{"compound": "monoclinic RhCuF₆", "space_group": "No. 8", "method": "r2SCAN+rVV10", "E_form [eV per atom]": -1.71}
{"compound": "tetragonal Pu₃Pb", "space_group": "No. 99", "method": "PBEsol", "remark": "doubtful", "E_form [eV per atom]": -0.34}
{"compound": "tetragonal SrB₂S₄", "space_group": "No. 87", "method": "PET-MAD-S 1.6 (machine-learned potential)", "E_form [eV per atom]": -1.11}
{"compound": "tetragonal Sc₂Rh₄PbAl", "space_group": "No. 123", "method": "PBEsol", "E_form [eV per atom]": -0.84}